Si2GeO6 in C2 by PBE0@PBE → theoretical maximum gap around the Fermi energy 7.262 eV, theoretical energy gap between occupied and unoccupied states 7.262 eV
rhombohedral CNZr3 in #161, neutral vacant Zr site, 30 atoms per supercell, pure elements as reference by LDA (remark: doubtful: it includes the strain energy of another functional's geometry) → ΔE_f 4.92 eV
BaSrF2Cl2 in Imma by SevenNet-l3i5 (machine-learned potential) → Voigt–Reuss–Hill shear modulus 16.89 GPa, VRH-averaged elastic modulus E 44.47 GPa, highest phonon frequency at q = 0 for the cell used in the calculation 298.2 1/cm, enthalpy of mixing ΔH_mix from the P4/nmm end members SrFCl and BaFCl 10.96 meV atom⁻¹, Poisson's ratio (Voigt–Reuss–Hill average) 0.316, longitudinal acoustic velocity (polycrystalline average) 3.910 km/s
tetragonal CNTi2 in #123, neutral vacant N site, 32 atoms per supercell, pure elements as reference by PW91 (remark: doubtful: it includes the strain energy of another functional's geometry) → ΔE_f 3.24 eV